Calculated properties

PET-OMat-S (machine-learned potential) run on B1 lead(II) sulfide, biaxially strained by +1% in the (001) plane, cell otherwise fixed finished: E_strained − E_unstrained = 2.134 meV atom⁻¹, half-trace of the in-plane stress tensor (compression negative) = 1.229 GPa
GFN1-xTB (tight binding) run on In2GaN3 (space group P3m1), +1.5% shear strain between [1-100] and [0001] finished: E_strained − E_unstrained = 0.320 meV atom⁻¹, shear stress τ = 0.420 GPa
PET-MAD-S 1.6 (machine-learned potential) run on monoclinic ScInYGaN₄ (space group P2/m, monoclinic), under uniaxial strain of +0.8% in the [100] direction finished: E_strained − E_unstrained = 0.664 meV atom⁻¹, uniaxial tensile stress (negative in compression) = 2.179 GPa
MACE-MPA-0 (machine-learned potential) run on monoclinic CoPt₂Ni₃ (space group Cm, monoclinic), (100) plane strained biaxially by +0.8% finished: E_strained − E_unstrained = 1.242 meV atom⁻¹, half-trace of the in-plane stress tensor (compression negative) = 1.908 GPa
PET-OMAD-S (machine-learned potential) run on hexagonal TaVN₂ (space group P6̄, hexagonal), (0001) plane strained biaxially by +1% finished: E_strained − E_unstrained = 4.128 meV atom⁻¹, half-trace of the in-plane stress tensor (compression negative) = 6.331 GPa
PET-MAD-S 1.6 (machine-learned potential) run on HfSiC2 (space group P63mc), +0.8% biaxial strain in the (0001) plane finished: E_strained − E_unstrained = 1.687 meV atom⁻¹, half-trace of the in-plane stress tensor (compression negative) = 2.547 GPa
PET-OMat-S+D3(BJ) (machine-learned potential) run on WMoS2Se2 (space group Pm), +3% biaxial strain in the (001) plane finished: E_strained − E_unstrained = 23.84 meV atom⁻¹, half-trace of the in-plane stress tensor (compression negative) = 6.641 GPa
MACE-MPA-0 (machine-learned potential) run on monoclinic ordered Mo₀.₃₇₅W₀.₆₂₅N (space group C2/m, monoclinic), under uniaxial strain of -2.4% in the [001] direction finished: E_strained − E_unstrained = 16.30 meV atom⁻¹, uniaxial tensile stress (negative in compression) = -21.85 GPa